- RbAlTiO₄ (space group #5): r²SCAN, an upper bound potential well depth ΔE of the polar state 8.3 meV/atom, polarisation reversal barrier 8.3 meV/atom
- GaSi₃P (space group #160): r2SCAN average effective mass of the heavier carrier 0.38 m_0
- OsIrAl₂ (space group #225): PBEsol E_form -0.68 eV atom⁻¹
- LiAlCl₄ (space group #31): time-dependent LDA main EELS peak energy (TDDFT) 19.3 eV
- ReO₂ (space group #15): r2SCAN ρ_calc 11.00 g/cm3, energy relative to competing phases 200 meV/atom, atomisation energy per atom 5.85 eV atom⁻¹ [experiment: ReO2 (orthorhombic, Pbcn): density 11.4 g/cm³ (high-temperature form)]
- Ir₂Pt₃Al₂P (space group #111): r2SCAN V/N 14.6 Å3/atom
- ScVC2 (space group R-3m): r²SCAN, for the best-conducting or the mean polarisation (remark: above a zero of ε1 at 0.46 eV that is too damped to count) lowest plasmon energy ħω_p (highest-conductivity or averaged polarization) 12.29 eV
- La₂CBr (space group #194): r2SCAN E_form -1.10 eV atom⁻¹